* Rb4PCl (Pmn21), (100) surface, 10.7 Å film: PBE calculated bandgap energy 0.17 eV
* TiNbRu4Al2 (P4/mmm): PBEsol DOS near EF (about ±0.4 eV) 0.622 states/eV per atom
* T′-La2CuO4 (I4/mmm), (100) surface, 8.0 Å film: MACE-MPA-0 (machine-learned potential) surface energy per unit area 0.87 J m-2
* Ge2N2O (Cmc21), (010) surface, 8.7 Å film: PBEsol surface energy per unit area 1.62 J m-2
* InSbSeTe2 (R3m), sheet, 2 layers: HSE06 (remark: doubtful) electron affinity 4.71 eV
* Sb4Se3TeS2 (Pm): PBE+D3(BJ) enthalpy of formation -0.27 eV per atom
* Li2Zn2PAs (R3m), C substituting for P, under +1.2% of biaxial strain in the (0001) plane ({111} on the underlying cubic axes), 1 in 4: PBE unit-cell parameter a 4.196 Å, cell length c 19.73 Å, average distance from the dopant site to its 8 nearest neighbors 2.312 Å, volumetric strain based on volume per atom -2.328 %
* In2AlAs2Sb (P3m1), Mg substituting for In (next to 3 As and 1 Sb), under -1.6% of biaxial strain in the (0001) plane (on the ordered crystal's own axes), 25% Mg: PBE (remark: doubtful) net spin magnetisation per cell 0.000 μ_B, largest atomic spin magnetic moment 0.000 μ_B
* VSe2 (P-3m1), two-dimensional (2D) nanosheet, 3 layers: PBE+D3(BJ) cleaving energy 0.62 J m-2
* zinc blende SiGe(110) surface, 9.9 Å film, hydrogen-capped: r2SCAN electron affinity 3.33 eV
* HfSnO4(100) surface (Cmmm), 13.6 Å film: HSE06@PBE calculated direct gap Eg,dir 3.289 eV
* SiGe11 (P3m1), Tl(Si) defect, 1 in 4: HSE06 calculated energy gap between occupied and unoccupied states 0.000 eV